We ran r2SCAN on Ta2TeO8 (C2/m, no. 12) and found that its Ta–O nearest-neighbor distance is 1.85 Å and its Te–O nearest-neighbor distance is 1.89 Å. When CsNaU2O7 (P4/mmm) is calculated with r2SCAN, the U–O nearest-neighbor distance is 1.88 Å, the Na–O nearest-neighbor distance is 2.85 Å and the Cs–O nearest-neighbor distance is 3.35 Å. When CaY2Ni (P4/mmm, no. 123) is calculated with r2SCAN, the Y–Ni nearest-neighbor distance is 2.91 Å and the d_NN(Ca–Ca) is 3.45 Å. When CaCo4P2 (P4_2/mnm, no. 136) is calculated with r2SCAN, the Co–P nearest-neighbor distance is 2.29 Å and the Ca–P nearest-neighbor distance is 2.75 Å. When Cs2RbLuF6 (Fm-3m, no. 225) is calculated with r2SCAN, the Lu–F nearest-neighbor distance is 2.13 Å, the Rb–F nearest-neighbor distance is 2.66 Å and the Cs–F nearest-neighbor distance is 3.40 Å. We ran r2SCAN+U on Zn2CoF6 (C2/c) and found that its Zn–F nearest-neighbor distance is 1.95 Å and its Co–F nearest-neighbor distance is 1.97 Å. We ran r2SCAN on Mg2Rh2Si (P4/mbm) and found that its Rh–Si nearest-neighbor distance is 2.31 Å and its Mg–Rh nearest-neighbor distance is 2.66 Å. When C16H12BrFO2S (P-1, no. 2) is calculated with r2SCAN+rVV10, the C–H nearest-neighbor distance is 1.08 Å, the C–F nearest-neighbor distance is 1.35 Å, the d_NN(C–C) is 1.36 Å, the C–O nearest-neighbor distance is 1.37 Å, the O–S nearest-neighbor distance is 1.50 Å and the C–Br nearest-neighbor distance is 1.91 Å. We ran r2SCAN on Cs2TcH9 (P-62m, no. 189) and found that its Tc–H nearest-neighbor distance is 1.66 Å and its Cs–H nearest-neighbor distance is 2.99 Å. We ran r2SCAN on Ti2TaZn (P4/mmm, no. 123) and found that its Ti–Ta nearest-neighbor distance is 2.84 Å and its Ti–Zn nearest-neighbor distance is 2.84 Å. When NaTl2NbSe4 (I-4) is calculated with r2SCAN+rVV10, the Nb–Se nearest-neighbor distance is 2.40 Å, the Na–Se nearest-neighbor distance is 2.85 Å and the Tl–Se nearest-neighbor distance is 3.14 Å. We ran r2SCAN+rVV10 on Pd(AsF6)2 (P-1, no. 2) and found that its As–F nearest-neighbor distance is 1.68 Å and its Pd–F nearest-neighbor distance is 2.00 Å. We ran r2SCAN+U on Mg3V2Si4O14 (C2/c) and found that its Si–O nearest-neighbor distance is 1.60 Å, its V–O nearest-neighbor distance is 1.88 Å and its Mg–O nearest-neighbor distance is 1.97 Å. We ran r2SCAN+rVV10 on Y6Si2AsTe3 (C2/m, no. 12) and found that its Y–Si nearest-neighbor distance is 2.83 Å, its Y–As nearest-neighbor distance is 2.89 Å and its Y–Te nearest-neighbor distance is 3.12 Å. When C18H18INOS (P-1, no. 2) is calculated with r2SCAN+rVV10, the C–H nearest-neighbor distance is 1.08 Å, the C–O nearest-neighbor distance is 1.34 Å, the C–N nearest-neighbor distance is 1.35 Å, the d_NN(C–C) is 1.36 Å, the C–S nearest-neighbor distance is 1.73 Å and the H–I nearest-neighbor distance is 2.94 Å. We ran r2SCAN on Rb2LiNp3O12 (R-3m, no. 166) and found that its Np–O nearest-neighbor distance is 1.81 Å, its Li–O nearest-neighbor distance is 2.08 Å and its Rb–O nearest-neighbor distance is 3.23 Å. When Ca3MgZn8 (R3m, no. 160) is calculated with r2SCAN, the d_NN(Zn–Zn) is 2.69 Å, the Mg–Zn nearest-neighbor distance is 3.10 Å and the Ca–Zn nearest-neighbor distance is 3.13 Å. We ran r2SCAN on K2SrZn2H8 (R-3m) and found that its Zn–H nearest-neighbor distance is 1.63 Å, its Sr–H nearest-neighbor distance is 2.55 Å and its K–H nearest-neighbor distance is 2.63 Å. We ran r2SCAN on PdSe (P42/mmc) and found that its Pd–Se nearest-neighbor distance is 2.45 Å. When ScZn2Ge2 (Cmcm, no. 63) is calculated with r2SCAN, the Zn–Ge nearest-neighbor distance is 2.62 Å, the d_NN(Ge–Ge) is 2.74 Å and the Sc–Ge nearest-neighbor distance is 2.81 Å. We ran r2SCAN on Y4Cu3Zn (Pmmm, no. 47) and found that its Y–Cu nearest-neighbor distance is 2.98 Å and its Y–Zn nearest-neighbor distance is 3.02 Å. When SrY2InO (P4/mmm, no. 123) is calculated with r2SCAN, the Y–O nearest-neighbor distance is 2.42 Å, the Sr–O nearest-neighbor distance is 2.52 Å and the Sr–In nearest-neighbor distance is 3.42 Å. We ran r2SCAN on Cs2Mo7O22 (C2/c, no. 15) and found that its Mo–O nearest-neighbor distance is 1.69 Å and its Cs–O nearest-neighbor distance is 3.01 Å. When TiGeSe3 (Pnma) is calculated with r2SCAN+rVV10, the Ge–Se nearest-neighbor distance is 2.52 Å and the Ti–Se nearest-neighbor distance is 2.53 Å. When LaAu8Al4 (I4/mmm, no. 139) is calculated with r2SCAN, the Au–Al nearest-neighbor distance is 2.70 Å and the La–Au nearest-neighbor distance is 3.06 Å. When BaAg5Al7 (Imm2, no. 44) is calculated with r2SCAN, the d_NN(Al–Al) is 2.65 Å, the Ag–Al nearest-neighbor distance is 2.67 Å, the d_NN(Ag–Ag) is 2.73 Å and the Ba–Al nearest-neighbor distance is 3.34 Å. When Hf2TiIn (P4/mmm, no. 123) is calculated with r2SCAN, the Hf–In nearest-neighbor distance is 3.06 Å and the Hf–Ti nearest-neighbor distance is 3.06 Å. We ran r2SCAN on Sr5(PO4)3Br (P6_3/m, no. 176) and found that its P–O nearest-neighbor distance is 1.54 Å, its Sr–O nearest-neighbor distance is 2.41 Å and its Sr–Br nearest-neighbor distance is 3.16 Å. When RbK3Na2As2 (P3m1) is calculated with r2SCAN+rVV10, the Na–As nearest-neighbor distance is 3.07 Å, the d_NN(K–K) is 3.47 Å, the K–Na nearest-neighbor distance is 3.49 Å and the Rb–K nearest-neighbor distance is 3.51 Å. We ran r2SCAN+rVV10 on C2H5KN3O4PS (P-1) and found that its O–H nearest-neighbor distance is 0.98 Å, its N–H nearest-neighbor distance is 1.03 Å, its C–O nearest-neighbor distance is 1.24 Å, its P–O nearest-neighbor distance is 1.51 Å, its P–S nearest-neighbor distance is 1.95 Å and its K–O nearest-neighbor distance is 2.67 Å. We ran r2SCAN on Mn4ZnGaN2 (P-6m2) and found that its Mn–N nearest-neighbor distance is 2.02 Å, its Mn–Ga nearest-neighbor distance is 2.69 Å and its Mn–Zn nearest-neighbor distance is 2.71 Å. When SrCaY2In4 (R-3m, no. 166) is calculated with r2SCAN, the Ca–In nearest-neighbor distance is 3.28 Å, the Y–In nearest-neighbor distance is 3.28 Å and the Sr–In nearest-neighbor distance is 3.35 Å.